rev-vdW-DF2 gives the reaction N2H4* → 2 NH2* on Mo(110) precovered with 1.1 PhEt per nm² (1.75 nm² cell, PhEt: ethylbenzene) (remark: this method missed its lab check on clean surfaces' barriers; any barrier to entering the layer is left out) a TS energy vs. gas-phase reactant of -1.25 eV.
RPBE//rev-vdW-DF2 gives CH3CH2CH3* dissociation to CH3CH2CH2* + H* at the (10-11) surface of ruthenium a TS energy vs. gas-phase reactant of 1.01 eV.